Simulation summary

BaPd2Sn (space group Pmmn, no. 59) by r²SCAN => absorption cross section per unit volume of a small sphere in water from 400 to 700 nm 31 μm²/μm³, absorption cross section per unit volume of a small sphere in water from 700 to 1350 nm 4.9 μm²/μm³